Simulation summary

compound & case & method & remark & result \\
\hline
aqueous HF/H₃O⁺ cleavage of the B-N bond of the B(NH₂)₂-NHB(NH₂)₂ cluster, a model of boron nitride & 3 further explicit waters, etchant at 1 mol/L, its parts already together, associative path & LC-ωPBE-D3(BJ)/SMD//B3LYP-D4 & this method missed its lab check & ΔG(INT4) vs. separated reactants (adduct, 25 °C) -83.7 kJ/mol; relative Gibbs energy of transition state 5 (B–N scission, 25 °C, separated reactants = 0) -22.9 kJ/mol; G_rel of the product complex (25 °C, reference: infinitely separated reactants) -138.4 kJ/mol \\
the aqueous oxidation of the Si-Si bond of SiF3-SiF3 (a cluster model of silicon) by peracetic acid & 3 further explicit waters, etchant at 1 mol/L, multistep oxidation & r2SCAN-D4/SMD//B3LYP-D4 & this method missed its lab check & Gibbs energy of the fourth intermediate relative to the separated reactants (with the bond whole, 25 °C) -26.9 kJ/mol; Gibbs energy of the fifth transition state relative to the separated reactants (2 Si-O bonds form, Si-Si breaks and O-O breaks, 25 °C) -42.8 kJ/mol; G_rel of the product complex (25 °C, reference: infinitely separated reactants) -587.7 kJ/mol \\